Relaxed structures from a DFT study of interstitial O near the interface of amorphous HfO2 on amorphous InGa3Zn2O8

They can include metastable forms and reference structures, such as a clean host or a free molecule. Learned potentials proposed many of the starting structures, and made any amorphous part.

A periodic cell (Ga30Hf40In10O161Zn20, charge -1, net moment 1 μB), relaxed in r2SCAN:
261
Lattice="11 0 0 0 11 0 0 0 25.96" pbc="T T T"
O 6.247 8.32 0.018
O 0.501 1.319 0.472
Ga 1.772 9.261 0.454
Ga 0.907 4.471 0.668
O 4.413 10.964 0.7
O 4.519 5.666 0.756
O 10.513 5.808 0.918
Zn 4.844 1.857 0.985
In 9.602 2.398 1.001
O 3.483 8.434 0.953
O 0.144 8.313 1.123
O 7.702 9.853 1.351
O 7.193 5.76 1.719
Zn 7.286 0.752 1.759
Zn 7.041 7.864 1.776
O 1.93 5.527 1.851
In 9.754 9.733 1.862
O 1.311 10.378 1.955
Ga 1.456 1.276 2.098
Zn 5.705 4.527 2.057
Ga 4.507 9.727 2.1
O 3.219 1.994 2.204
O 6.252 2.598 2.177
O 0.73 3.199 2.291
Ga 0.543 6.81 2.298
O 9.329 0.833 2.461
In 3.53 6.744 2.487
O 8.897 7.638 2.454
O 8.973 3.714 2.561
Ga 8.87 5.615 2.634
Zn 2.789 3.772 2.871
O 5.271 8.031 2.9
O 5.841 0.023 3.019
O 1.782 7.855 3.17
O 4.332 4.891 3.476
Zn 7.588 2.883 3.622
O 10.611 5.82 3.579
O 3.491 10.107 3.614
Zn 4.141 0.98 3.716
Ga 1.639 9.658 3.692
Ga 0.232 4.11 3.885
O 1.179 0.817 4.035
O 10.251 9.624 3.992
O 8.218 5.961 4.418
In 10.099 0.77 4.477
In 9.019 7.926 4.549
Ga 6.773 10.621 4.525
O 1.94 4.259 4.658
Ga 5.43 7.862 4.758
O 7.079 8.859 4.821
O 3.484 6.91 4.925
O 8.054 0.943 4.97
O 10.307 2.964 5
O 3.701 1.978 5.248
O 6.662 3.481 5.161
Ga 3.516 5.071 5.234
Ga 7.187 5.138 5.63
O 1.624 9.346 5.575
O 5.874 6.399 5.761
O 5.875 0.266 6.003
In 1.913 1.267 5.996
Ga 2.753 8.054 6.143
Zn 5.078 2.858 6.194
O 4.573 8.69 6.396
O 10.829 0.337 6.55
O 9.748 7.899 6.492
Zn 0.009 9.337 6.649
Ga 7.481 1.132 6.779
Ga 10.46 3.394 6.779
O 4.114 4.497 6.89
Ga 4.749 10.391 7.13
O 1.066 2.653 7.323
O 10.532 5.139 7.294
O 7.923 5.187 7.348
O 3.036 0.033 7.393
Zn 5.66 7.241 7.444
O 6.324 2.318 7.616
O 9.104 2.317 7.565
Ga 9.122 6.607 7.643
O 2.034 7.433 7.718
O 8.322 10.763 7.8
Ga 9.949 0.623 8.212
O 7.411 7.652 8.244
Zn 0.931 5.876 8.274
O 5.781 10.402 8.64
In 7.71 3.588 8.716
O 0.391 9.825 8.654
Ga 4.224 4.65 8.813
O 4.552 6.645 8.911
Ga 7.456 9.424 8.866
Ga 2.197 10.342 8.89
Zn 1.771 2.653 9.032
Zn 5.477 1.525 9.208
O 3.773 2.855 9.175
O 10.214 6.891 9.225
Ga 2.856 7.389 9.454
O 6.017 4.607 9.633
O 2.368 5.462 9.601
O 3.464 9.18 9.564
O 1.95 0.771 9.977
O 9.93 1.006 10.047
Ga 10.727 8.693 10.015
O 7.194 2.029 10.113
O 8.954 9.328 10.134
In 6.338 6.635 10.203
O 8.881 4.147 10.473
O 6.436 8.828 10.496
O 1.349 7.842 10.605
Ga 9.571 5.861 10.694
Ga 4.872 9.886 10.671
O 4.843 0.708 10.809
O 1.149 3.14 10.778
Ga 8.334 0.917 11.033
Zn 0.505 0.438 11.165
In 3.31 2 11.223
O 8.164 6.853 11.191
Ga 1.852 4.816 11.415
Zn 7.229 3.456 11.578
O 3.543 4.032 11.7
O 10.991 5.319 11.7
Ga 7.967 8.796 11.697
O 5.084 6.688 11.872
O 0.08 9.6 11.861
In 10.287 3.134 12.044
O 7.724 10.665 12.231
O 4.514 9.364 12.382
O 8.357 2.09 12.523
Ga 4.739 5.069 12.535
Ga 1.136 8.039 12.5
O 10.981 1.278 12.836
O 2.108 6.317 12.826
O 2.803 0.928 12.927
O 6.233 4.121 12.988
Zn 5.694 8.062 13.195
O 1.27 3.701 13.367
O 10.588 7.403 13.405
O 7.598 8.228 13.385
Zn 10.352 10.399 13.478
Zn 3.463 10.213 13.636
O 9.697 4.202 13.81
Hf 0.247 5.516 13.887
Hf 7.421 0.799 14.11
Hf 1.571 1.92 14.131
O 2.11 8.617 14.052
O 4.286 5.246 14.374
Zn 8.923 7.446 14.546
O 5.74 2.019 14.713
Hf 3.171 6.927 14.718
O 8.916 10.662 14.766
O 4.911 7.941 14.963
Hf 5.71 4.009 15.06
O 0.512 10.771 15.051
O 6.115 10.604 15.265
O 8.485 2.127 15.355
O 1.653 5.676 15.382
O 3.06 2.467 15.484
O 3.282 10.591 15.519
O 7.303 5.057 15.589
O 10.057 5.957 15.615
O 0.439 2.144 15.807
Hf 9.109 4.098 15.812
Hf 9.942 0.835 16.144
Hf 4.591 0.989 16.115
O 7.935 7.872 16.152
Hf 1.556 9.457 16.16
Hf 6.153 8.85 16.425
O 2.705 7.685 16.606
O 10.985 8.107 16.703
O 5.382 3.938 17.035
O 10.942 4.114 17.042
Hf 0.672 6.204 17.108
Hf 1.84 3.01 17.164
O 10.089 10.371 17.531
O 5.939 1.206 17.606
O 5.464 7.175 17.555
O 8.423 4.247 17.714
Hf 9.118 8.481 17.742
Hf 6.836 5.615 17.82
O 9.511 1.8 17.923
O 3.487 1.862 17.875
O 4.91 9.708 17.905
O 7.462 9.677 17.895
O 2.094 10.152 17.877
O 2.164 4.839 18.036
Hf 3.678 8.06 18.451
O 1.056 1.866 18.605
O 8.223 6.834 18.68
Hf 5.258 2.848 18.82
Hf 10.06 3.619 18.906
O 10.729 5.752 18.91
O 1.637 7.508 18.968
Hf 6.34 10.924 19.193
Hf 9.988 0.368 19.318
Hf 2.633 0.518 19.323
O 6.042 4.776 19.421
O 10.115 8.431 19.532
O 3.817 6.466 19.706
O 6.887 2.109 19.799
O 4.597 0.927 19.982
Hf 1.749 5.626 19.973
O 3.209 9.418 20.067
O 8.246 10.799 20.11
O 8.834 4.504 20.234
O 0.74 10.782 20.174
O 4.147 3.437 20.43
O 0.688 3.915 20.375
O 9.839 2.057 20.482
Hf 9.439 6.482 20.465
Hf 0.96 8.754 20.494
O 6.04 9.695 20.89
O 2.343 1.579 21.16
Hf 4.704 5.315 21.227
Hf 7.612 3.252 21.296
O 0.395 6.81 21.262
O 8.001 7.653 21.31
Hf 0.547 2.279 21.555
O 2.636 5.595 21.775
Hf 7.939 9.595 21.785
O 10.071 9.573 21.834
Hf 4.292 9.008 21.893
Hf 4.205 1.99 22.004
O 6.603 4.869 21.987
O 5.262 7.16 22.07
O 2.259 8.451 22.128
O 9.066 5.652 22.437
O 6.226 2.097 22.491
O 4.2 10.932 22.53
O 8.706 2.801 22.933
O 4.244 3.922 22.894
Hf 7.251 6.612 22.988
O 0.371 0.895 23.244
O 0.524 3.384 23.185
Hf 1.655 6.784 23.182
O 8.469 10.845 23.441
O 7.194 8.642 23.513
O 0.095 8.273 23.67
Hf 10.407 10.216 23.655
Hf 9.722 4.382 23.898
O 3.218 1.751 24.022
O 4.221 8.895 24.056
O 0.214 5.779 24.244
O 3.268 6.151 24.304
Hf 7.161 2.098 24.36
O 5.877 5.895 24.517
Hf 3.958 10.861 24.583
O 6.069 0.263 24.665
Hf 1.286 2.043 24.718
Hf 4.117 4.341 24.806
O 8.595 6.493 24.77
O 1.557 7.8 25.12
O 1.989 10.559 25.085
O 8.14 3.79 25.154
Hf 7.449 9.869 25.184
Hf 4.595 7.362 25.348
O 5.509 2.935 25.395
Hf 10.355 7.313 25.369
O 9.518 9.365 25.385
O 10.72 3.459 25.544
O 2.344 3.685 25.633
Zn 7.287 5.386 25.811
O 8.171 1.149 25.909

A periodic cell (Ga30Hf40In10O161Zn20, charge -1, net moment 1 μB), relaxed in r2SCAN:
261
Lattice="11 0 0 0 11 0 0 0 25.96" pbc="T T T"
Ga 0.936 4.876 0.156
O 1.211 7.578 0.325
O 0.625 1.29 0.392
Ga 1.904 9.246 0.497
O 4.363 0.013 0.67
O 4.511 5.724 0.698
O 10.34 5.728 0.894
O 3.64 8.501 0.903
Zn 4.764 1.902 0.967
In 9.739 2.522 1.096
O 7.705 9.956 1.315
O 10.286 8.092 1.568
Zn 7.251 0.849 1.697
O 1.857 5.371 1.753
O 7.12 5.71 1.75
Zn 6.935 7.883 1.772
In 9.751 10.023 1.873
O 1.098 10.264 1.901
Ga 1.406 1.232 2.116
Zn 5.672 4.49 2.11
Ga 4.545 9.764 2.094
O 3.157 1.984 2.19
O 6.197 2.555 2.196
Ga 0.518 6.747 2.197
O 0.564 2.942 2.434
In 3.47 6.708 2.369
O 9.297 0.972 2.513
O 8.899 3.713 2.641
O 8.605 7.544 2.614
Zn 2.601 3.779 2.74
Ga 8.821 5.588 2.69
O 5.216 8.013 2.904
O 5.808 0.004 3.012
O 1.773 7.839 3.03
O 4.223 4.865 3.399
O 10.606 5.789 3.537
O 3.412 10.142 3.513
Zn 4.105 1.006 3.694
Zn 7.55 2.813 3.673
Ga 1.61 9.613 3.682
Ga 0.132 4.056 3.877
O 10.049 9.676 4.043
O 1.154 0.65 4.053
In 10.058 0.785 4.543
O 8.282 5.911 4.539
Ga 6.727 10.598 4.527
O 1.866 4.197 4.62
In 8.938 7.95 4.634
Ga 5.348 7.812 4.751
O 3.423 6.863 4.907
O 6.983 8.839 4.869
O 7.984 0.95 4.978
O 10.244 2.932 5.058
O 6.574 3.484 5.154
Ga 3.434 5.011 5.173
O 3.667 1.947 5.257
O 1.544 9.217 5.532
Ga 7.149 5.111 5.66
O 5.833 6.369 5.758
O 5.818 0.239 6.006
In 1.876 1.26 5.99
Zn 5.021 2.854 6.212
Ga 2.696 7.975 6.154
O 4.5 8.651 6.392
O 10.811 0.321 6.585
O 9.706 7.895 6.553
Zn 10.98 9.322 6.668
Ga 7.415 1.096 6.792
Ga 10.423 3.379 6.82
O 4.035 4.484 6.868
Ga 4.695 10.35 7.124
O 1.045 2.648 7.324
O 10.487 5.12 7.339
O 7.87 5.166 7.387
Zn 5.624 7.224 7.434
O 2.972 10.977 7.369
O 6.282 2.301 7.621
O 9.069 2.295 7.597
Ga 9.088 6.574 7.667
O 1.984 7.407 7.745
O 8.282 10.742 7.809
Ga 9.905 0.607 8.229
Zn 0.892 5.852 8.314
O 7.364 7.628 8.261
O 5.736 10.375 8.631
In 7.672 3.561 8.732
O 0.357 9.799 8.672
Ga 4.186 4.631 8.797
O 4.519 6.624 8.905
Ga 7.417 9.402 8.874
Ga 2.161 10.312 8.891
Zn 1.749 2.628 9.03
Zn 5.444 1.495 9.208
O 3.747 2.832 9.169
O 10.178 6.872 9.253
Ga 2.828 7.365 9.466
O 5.976 4.583 9.639
O 2.346 5.437 9.617
O 3.433 9.157 9.571
O 1.931 0.748 9.973
Ga 10.696 8.667 10.027
O 9.9 0.986 10.062
O 7.162 2 10.122
O 8.922 9.311 10.146
In 6.308 6.615 10.194
O 8.854 4.127 10.488
O 6.407 8.815 10.505
O 1.322 7.822 10.615
Ga 9.539 5.844 10.719
Ga 4.837 9.862 10.677
O 4.817 0.683 10.814
O 1.131 3.114 10.778
Ga 8.305 0.892 11.043
Zn 0.485 0.422 11.161
In 3.287 1.98 11.22
O 8.126 6.832 11.205
Ga 1.838 4.785 11.428
Zn 7.203 3.433 11.576
O 3.533 4.006 11.709
O 10.974 5.299 11.703
Ga 7.937 8.778 11.707
O 5.063 6.671 11.875
O 0.066 9.588 11.872
In 10.262 3.121 12.039
O 7.691 10.648 12.243
O 4.485 9.338 12.389
O 8.335 2.073 12.528
Ga 4.725 5.05 12.538
Ga 1.126 8.028 12.505
O 10.96 1.27 12.831
O 2.103 6.308 12.829
O 2.781 0.911 12.928
O 6.232 4.12 12.987
Zn 5.678 8.043 13.197
O 1.272 3.695 13.351
O 10.575 7.386 13.401
O 7.582 8.215 13.401
Zn 10.358 10.392 13.487
Zn 3.453 10.208 13.642
O 9.697 4.188 13.815
Hf 0.248 5.504 13.884
Hf 7.41 0.793 14.111
Hf 1.545 1.909 14.123
O 2.093 8.61 14.064
O 4.298 5.236 14.386
Zn 8.914 7.42 14.55
O 5.721 2.017 14.718
Hf 3.175 6.92 14.716
O 8.921 10.662 14.762
O 4.913 7.939 14.975
Hf 5.746 4.013 15.055
O 0.541 10.811 15.055
O 6.117 10.604 15.268
O 8.457 2.124 15.356
O 1.663 5.662 15.373
O 3.018 2.419 15.503
O 3.301 10.568 15.53
O 7.341 5.056 15.584
O 10.076 5.943 15.62
O 0.373 2.208 15.767
Hf 9.145 4.073 15.823
Hf 9.938 0.846 16.128
Hf 4.6 0.977 16.131
O 7.951 7.867 16.168
Hf 1.564 9.463 16.165
Hf 6.17 8.857 16.428
O 2.699 7.674 16.602
O 10.994 8.11 16.694
O 5.409 3.943 17.029
O 10.969 4.125 17.068
Hf 0.698 6.213 17.095
Hf 1.833 2.997 17.16
O 10.141 10.384 17.515
O 5.964 1.212 17.61
O 5.48 7.189 17.552
O 8.443 4.267 17.717
Hf 9.143 8.496 17.745
Hf 6.864 5.636 17.801
O 9.519 1.829 17.903
O 3.508 1.879 17.895
O 4.942 9.724 17.905
O 7.498 9.702 17.889
O 2.154 10.109 17.892
O 2.203 4.832 18.014
Hf 3.692 8.085 18.439
O 1.05 1.788 18.559
O 8.249 6.848 18.678
Hf 5.296 2.852 18.811
Hf 10.068 3.643 18.912
O 10.762 5.765 18.905
O 1.664 7.514 18.973
Hf 6.419 10.948 19.216
Hf 10.086 0.416 19.277
Hf 2.689 0.506 19.33
O 6.071 4.794 19.406
O 10.154 8.432 19.527
O 3.85 6.479 19.689
O 6.934 2.107 19.801
Hf 1.797 5.625 19.933
O 4.648 0.933 19.988
O 3.269 9.427 20.079
O 8.36 10.809 20.102
O 8.854 4.522 20.244
O 0.802 10.789 20.176
O 0.739 3.903 20.316
O 4.205 3.445 20.431
Hf 9.481 6.494 20.447
O 9.869 2.082 20.486
Hf 0.983 8.77 20.512
O 6.147 9.736 20.918
O 2.384 1.616 21.132
Hf 4.765 5.33 21.19
Hf 7.653 3.244 21.312
O 0.436 6.795 21.259
O 8.066 7.673 21.301
Hf 0.578 2.303 21.553
O 2.671 5.582 21.745
Hf 8.105 9.621 21.794
Hf 4.381 9.035 21.868
O 10.249 9.502 21.864
Hf 4.239 2.008 22.006
O 6.669 4.893 21.972
O 5.323 7.175 22.035
O 2.308 8.445 22.14
O 9.169 5.692 22.431
O 6.259 2.129 22.507
O 4.25 10.958 22.514
O 4.286 3.969 22.888
O 8.724 2.843 22.976
Hf 7.309 6.65 22.958
O 0.511 3.466 23.136
Hf 1.647 6.764 23.095
O 0.469 0.921 23.229
O 8.661 10.792 23.443
O 7.278 8.671 23.498
Hf 10.654 10.141 23.696
Hf 9.69 4.439 23.934
O 0.28 8.204 23.866
O 3.217 1.721 24.017
O 4.333 8.925 24.008
O 3.2 6.336 24.33
Hf 7.171 2.175 24.412
O 0.353 5.763 24.453
O 5.888 5.929 24.48
Hf 3.976 10.867 24.564
O 6.13 0.29 24.677
Hf 1.291 2.149 24.681
O 8.613 6.47 24.718
Hf 4.185 4.461 24.779
O 2.011 10.31 24.968
Hf 7.56 9.94 25.147
O 8.112 3.87 25.155
Hf 4.691 7.433 25.314
O 5.477 2.989 25.407
O 9.657 9.459 25.432
O 10.749 3.459 25.51
O 2.378 3.808 25.46
Hf 10.297 7.4 25.483
Zn 7.295 5.465 25.843
O 8.252 1.255 25.904
O 6.378 8.328 25.932

A periodic cell (Ga30Hf40In10O161Zn20, charge -1, net moment 1 μB), relaxed in r2SCAN:
261
Lattice="11 0 0 0 11 0 0 0 25.96" pbc="T T T"
O 8.249 1.389 0.019
Ga 0.9 4.834 0.139
O 6.041 8.332 0.057
Ga 1.821 9.257 0.404
O 0.526 1.296 0.463
O 4.498 5.534 0.645
O 4.418 10.98 0.701
O 10.345 5.834 0.911
Zn 4.867 1.867 1.004
O 0.191 8.292 0.976
In 9.779 2.445 1.132
O 3.502 8.448 1.153
O 7.674 9.872 1.32
O 1.912 5.592 1.617
Zn 7.327 0.786 1.706
O 7.136 5.738 1.724
Zn 6.986 7.861 1.73
In 9.769 9.747 1.807
O 1.274 10.351 1.93
Ga 1.47 1.243 2.114
Ga 4.544 9.752 2.125
O 3.211 2.021 2.183
O 6.255 2.579 2.231
Zn 5.721 4.48 2.209
Ga 0.492 6.79 2.214
O 0.651 3.029 2.388
O 8.886 7.667 2.384
O 9.338 0.809 2.493
O 8.977 3.73 2.63
Ga 8.862 5.629 2.572
Zn 2.599 3.846 2.656
In 3.431 6.853 2.702
O 5.842 0.026 3.014
O 5.293 8.011 2.988
O 1.633 7.84 3.216
O 4.197 4.909 3.379
O 10.602 5.805 3.537
O 3.463 10.121 3.606
Zn 4.11 1.007 3.7
Zn 7.631 2.811 3.674
Ga 1.592 9.671 3.707
Ga 0.115 4.049 3.861
O 10.296 9.603 3.953
O 1.196 0.727 4.074
O 8.195 6.006 4.37
In 10.11 0.739 4.497
In 9.103 7.909 4.503
Ga 6.795 10.651 4.503
O 1.859 4.207 4.57
Ga 5.596 7.909 4.796
O 7.194 8.91 4.837
O 8.051 0.985 4.974
O 10.239 2.928 5.039
O 3.37 6.804 4.964
O 6.601 3.535 5.104
Ga 3.4 4.967 5.208
O 3.706 1.964 5.272
Ga 7.202 5.155 5.598
O 1.641 9.325 5.603
O 5.875 6.402 5.761
O 5.893 0.234 6.006
In 1.929 1.214 6.01
Zn 5.085 2.866 6.19
Ga 2.751 8.012 6.155
O 4.589 8.658 6.364
O 9.77 7.864 6.48
O 10.819 0.296 6.566
Zn 0.032 9.295 6.681
Ga 7.482 1.098 6.799
Ga 10.465 3.362 6.802
O 4.071 4.478 6.875
Ga 4.758 10.357 7.12
O 1.077 2.617 7.318
O 10.541 5.106 7.319
O 7.937 5.165 7.316
O 3.052 0 7.412
Zn 5.643 7.198 7.457
O 6.328 2.307 7.602
O 9.107 2.287 7.593
Ga 9.13 6.586 7.636
O 2.031 7.43 7.751
O 8.321 10.731 7.812
Ga 9.947 0.591 8.226
O 7.406 7.62 8.249
Zn 0.934 5.863 8.29
O 5.777 10.371 8.64
In 7.713 3.576 8.704
O 0.395 9.803 8.677
Ga 4.208 4.63 8.805
O 4.543 6.619 8.921
Ga 7.453 9.392 8.874
Ga 2.205 10.312 8.905
Zn 1.769 2.628 9.033
Zn 5.47 1.513 9.199
O 3.773 2.835 9.179
O 10.21 6.875 9.229
Ga 2.851 7.364 9.483
O 6.018 4.589 9.615
O 2.366 5.439 9.622
O 3.464 9.152 9.593
O 1.952 0.748 9.981
Ga 10.726 8.671 10.032
O 9.923 0.976 10.058
O 7.19 2.011 10.103
O 8.953 9.299 10.147
In 6.336 6.612 10.213
O 8.876 4.135 10.467
O 6.437 8.807 10.507
O 1.339 7.817 10.629
Ga 9.568 5.847 10.697
Ga 4.876 9.87 10.678
O 4.846 0.693 10.808
O 1.137 3.116 10.773
Ga 8.325 0.902 11.038
Zn 0.503 0.422 11.168
In 3.306 1.975 11.229
O 8.159 6.831 11.207
Ga 1.842 4.776 11.436
Zn 7.209 3.442 11.555
O 3.542 4.004 11.713
O 10.982 5.301 11.712
Ga 7.966 8.775 11.713
O 5.064 6.675 11.871
O 0.08 9.584 11.884
In 10.266 3.129 12.049
O 7.728 10.647 12.239
O 4.521 9.358 12.394
O 8.332 2.084 12.522
Ga 4.727 5.057 12.544
Ga 1.127 8.019 12.521
O 10.949 1.268 12.826
O 2.11 6.299 12.85
O 2.769 0.901 12.923
O 6.252 4.144 12.973
Zn 5.687 8.043 13.198
O 1.269 3.685 13.346
O 10.582 7.376 13.424
O 7.593 8.207 13.403
Zn 10.347 10.399 13.486
Zn 3.455 10.199 13.637
O 9.703 4.181 13.839
Hf 0.253 5.494 13.906
Hf 7.412 0.792 14.113
Hf 1.532 1.896 14.129
O 2.099 8.601 14.074
O 4.312 5.233 14.391
Zn 8.909 7.392 14.559
O 5.722 2.026 14.701
Hf 3.171 6.903 14.734
O 8.921 10.661 14.771
Hf 5.778 4.02 15.046
O 4.908 7.929 14.969
O 0.543 10.828 15.057
O 6.111 10.602 15.251
O 8.447 2.119 15.369
O 1.664 5.639 15.404
O 3.006 2.421 15.483
O 3.294 10.562 15.523
O 7.37 5.048 15.601
O 10.082 5.931 15.643
O 0.347 2.238 15.764
Hf 9.164 4.056 15.857
Hf 9.935 0.848 16.144
Hf 4.582 0.987 16.102
O 7.934 7.831 16.175
Hf 1.552 9.457 16.156
Hf 6.162 8.847 16.417
O 2.693 7.671 16.614
O 10.989 8.104 16.703
O 5.402 3.979 17.017
O 10.963 4.13 17.111
Hf 0.696 6.206 17.134
Hf 1.835 3.027 17.156
O 10.126 10.374 17.517
O 5.953 1.226 17.575
O 5.478 7.196 17.559
Hf 9.133 8.483 17.742
O 8.447 4.267 17.758
Hf 6.871 5.647 17.817
O 9.519 1.815 17.92
O 3.506 1.876 17.855
O 4.928 9.727 17.894
O 7.488 9.699 17.858
O 2.126 10.121 17.878
O 2.184 4.845 18.05
Hf 3.679 8.078 18.45
O 1.078 1.836 18.563
O 8.242 6.856 18.714
Hf 5.277 2.878 18.777
Hf 10.068 3.639 18.954
O 10.742 5.773 18.953
O 1.642 7.52 18.989
Hf 6.354 10.936 19.154
Hf 10.002 0.366 19.305
Hf 2.652 0.519 19.294
O 6.092 4.79 19.424
O 10.122 8.458 19.538
O 3.838 6.477 19.676
O 6.9 2.138 19.776
O 4.622 0.942 19.956
Hf 1.755 5.636 19.997
O 3.223 9.427 20.074
O 8.246 10.816 20.086
O 0.76 10.801 20.168
O 8.889 4.537 20.337
O 4.14 3.464 20.353
O 0.722 3.897 20.382
O 9.878 2.052 20.457
Hf 9.462 6.524 20.512
Hf 0.973 8.776 20.508
O 6.046 9.701 20.845
O 2.374 1.564 21.139
Hf 4.706 5.338 21.203
Hf 7.585 3.266 21.289
O 0.396 6.856 21.305
O 8.002 7.656 21.354
Hf 0.577 2.236 21.549
O 2.647 5.695 21.768
Hf 7.942 9.627 21.769
O 10.067 9.609 21.814
Hf 4.249 1.992 21.927
Hf 4.327 9.049 21.89
O 6.619 4.908 22.008
O 5.252 7.166 22.077
O 2.255 8.54 22.172
O 6.263 2.109 22.487
O 4.251 10.977 22.516
O 9.115 5.754 22.594
O 4.272 3.904 22.77
O 8.778 2.752 22.859
Hf 7.199 6.656 23.024
O 0.376 0.878 23.248
O 0.59 3.376 23.159
Hf 1.675 6.914 23.271
O 7.064 8.688 23.44
O 8.447 10.823 23.444
Hf 10.387 10.189 23.653
Hf 9.771 4.278 23.801
O 0.037 8.252 23.804
O 3.292 1.825 24.025
O 4.32 8.973 24.02
O 3.254 5.992 24.191
Hf 7.224 2.113 24.379
O 0.29 5.792 24.477
O 5.706 5.862 24.603
Hf 4.02 10.928 24.58
O 6.13 0.29 24.723
Hf 1.322 1.989 24.733
Hf 4.12 4.229 24.693
O 8.083 3.964 24.916
O 8.322 6.797 24.881
O 2.177 7.839 25.144
O 2.055 10.644 25.086
Hf 7.337 9.752 25.175
Hf 4.238 7.425 25.335
O 5.56 2.916 25.394
Hf 10.14 7.381 25.363
O 9.437 9.432 25.416
O 10.703 3.457 25.507
O 2.32 3.697 25.558
Zn 7.203 5.404 25.809
